BaLaAu4, (11-20) film, about 7 Å thick (on the ordered crystal's own axes), with Pt for the outermost Au
functional: AM05
remark: doubtful
average DOS within approximately ±0.2 eV of the Fermi level: 0.488 states/eV per atom

Pb2SiGeO6 (space group Fm-3m, No. 225)
functional: vdW-DF3-opt2
shear modulus (VRH average): 116.7 GPa
Young's modulus (Voigt–Reuss–Hill average): 290.2 GPa
max. Γ phonon freq. (computed cell): 726.9 cm^-1
energy relative to the composition-weighted average of PbSiO3 and PbGeO3 in their Pm-3m forms: -6.455 meV/atom
Voigt-Reuss-Hill Poisson ratio ν_VRH: 0.243
longitudinal sound velocity vl (polycrystalline): 6.084 km/s

Ba2Ag3ZnAl4 (space group P-4m2, No. 115), neutral Ba_i center, 30-atom cell
functional: DFT-r2SCAN
average DOS within approximately ±0.4 eV of the Fermi level: 0.474 states/eV per atom

Mo3Sb (space group Pm-3n)
functional: SG4
volume: 16.2 Å3/atom

TaAuAg, (110) slab, about 8 Å thick, with Mg for the outermost Ag
functional: DFT-HSE06
average DOS within approximately ±0.2 eV of the Fermi level: 0.376 states/eV per atom

HfZr2NbN4 (space group P4/mmm)
functional: r2SCAN+D3(BJ)-ATM
enthalpy of formation: -1.78 eV atom⁻¹

Pt2Co2SiGe (space group P4mm, No. 99)
functional: HSE03
average DOS within approximately ±0.4 eV of the Fermi level: 0.218 states/eV per atom
spin polarization near EF: -40.65 %
maximum atom-resolved spin moment: 1.401 Bohr magnetons

Sc4Pt3Ag (space group R-3m, No. 166), Ti_Sc center (8-fold site), 1 in 16
functional: DFT-PBEsol
average DOS within approximately ±0.4 eV of the Fermi level: 0.740 states/eV per atom

SnGeSi6 (space group Amm2, No. 38), In_Ge center, 1 in 4
functional: DFT-PBEsol
remark: doubtful
ΔE_sub: 0.75 eV

enargite-type Cu3PSe4, Pb_Cu center (site 1 of 2), 1 in 12
functional: DFT-PBEsol
ΔE_sub: 0.68 eV

D019 MoCo3 (space group P63/mmc)
functional: PBEsol+SOC
average DOS within approximately ±0.4 eV of the Fermi level: 0.913 states/eV per atom
maximum atom-resolved spin moment: 0.317 Bohr magnetons
largest absolute orbital contribution to an atom's magnetic moment: 0.010 Bohr magnetons

LaFe2PN (space group Cmcm)
functional: SevenNet-l3i5 (machine-learned potential)
remark: without LO-TO splitting
top zone-centre optical mode: 390 cm^-1

Ca2Ni4InSb3 (space group C222, No. 21), La_Ca center, 1 in 6
functional: DFT (LDA)
average DOS within approximately ±0.4 eV of the Fermi level: 0.571 states/eV per atom

PbSiO3 (space group Pm-3m, No. 221)
functional: DFT-r2SCAN
shear modulus (VRH average): 132.6 GPa
Young's modulus (Voigt–Reuss–Hill average): 333.2 GPa
c11: 309.2 GPa
c12: 187.4 GPa
c44: 221.7 GPa
Voigt-Reuss-Hill Poisson ratio ν_VRH: 0.256
experiment: PbSiO3 (amorphous): Young's modulus 44.08 GPa

MgCu2SiS2Se2 (space group C2, No. 5), neutral Mg_i center, 32-atom cell
functional: DFT-HSE06
theoretical largest Eg near the Fermi energy: 1.572 eV
theoretical energy gap between occupied and unoccupied states: 1.572 eV

In5GaN6 (space group P2)
functional: DFT-r2SCAN
a-axis lattice constant: 4.921 Å
b-axis length: 4.921 Å
c: 7.768 Å

UCu2As2 (space group P-3m1), (11-20) surface, 4.0 Å film
functional: DFT-HSE06
remark: doubtful
electron affinity χ: 3.45 eV

Mg5Ni (space group P4/mmm, No. 123), (110) face, 8.8 Å film
functional: optB88-vdW
E_vac − EF: 3.85 eV

Cd2HgSSe2 (space group Cmc2_1, No. 36)
functional: PET-MAD-S 1.6 (machine-learned potential)
remark: without LO-TO splitting
top zone-centre optical mode: 265 cm^-1

MgYNiCu (space group F-43m, No. 216), (110) face, 9.2 Å film
functional: DFT (LDA)
remark: doubtful: it includes the strain energy of another functional's geometry
surface energy γ: 1.51 J m⁻²

CaLaRh4In2 (space group P-6m2, No. 187), (11-20) face, 9.1 Å film
functional: DFT-HSE06
average DOS within approximately ±0.2 eV of the Fermi level: 0.555 states/eV per atom

Mg4Pt5Sn6 (space group Cm, No. 8), neutral V_Pt center (site 1 of 5), 45-atom cell
functional: DFT-r2SCAN
average nearest-neighbor outward relaxation at the defect site: -0.010 Å
largest host-atom relaxation distance: 0.095 Å

Ta5Si3 (space group Fmmm, No. 69)
functional: r2SCAN+SOC
average DOS within approximately ±0.4 eV of the Fermi level: 0.342 states/eV per atom

D024 TiPt3 (space group P63/mmc), (0001) surface, 6.7 Å film
functional: MEAM (force field)
surface energy γ: 2.21 J m⁻²

ZrNi8Zn3 (space group P3m1), Al substituting for Zn (next to 12 Ni, 1 Zn and 3 Zr), 1 in 9
functional: N12
average DOS within approximately ±0.4 eV of the Fermi level: 0.949 states/eV per atom

WMo8 (space group I4/mmm, No. 139), neutral V_Mo center (next to 8 Mo), 27-atom cell
functional: DFT-r2SCAN
average nearest-neighbor outward relaxation at the defect site: -0.001 Å
largest host-atom relaxation distance: 0.019 Å

InSnSe3 (space group P-1, No. 2)
functional: DFT-r2SCAN
a-axis lattice constant: 6.244 Å
b-axis length: 7.022 Å
c: 7.648 Å

BaCu2P2 (space group P4/nmm, No. 129), neutral V_P center (4-fold site), 30-atom cell, from the pure elements
functional: optPBE-vdW
remark: doubtful: it includes the strain energy of another functional's geometry
formation energy: 0.23 eV

GaAl5Sb6 (space group R3, No. 146), neutral Sb_Al center (site 2 of 3), 48-atom cell
functional: DFT-HSE06
theoretical largest Eg near the Fermi energy: 0.733 eV
theoretical energy gap between occupied and unoccupied states: 0.733 eV

AgCuHgSiSe4 (space group I-4), Bi substituting for Hg, 1 in 4
functional: DFT-HSE06
ΔE_sub: 1.20 eV

Sr2Ag3ZnAl4 (space group C222, No. 21)
functional: vdW-DF2
average DOS within approximately ±0.4 eV of the Fermi level: 0.480 states/eV per atom

Ta2RuAl3 (space group P6_3/mmc, No. 194), (10-10) face, 4.4 Å film
functional: r2SCAN+SOC
average DOS within approximately ±0.2 eV of the Fermi level: 0.583 states/eV per atom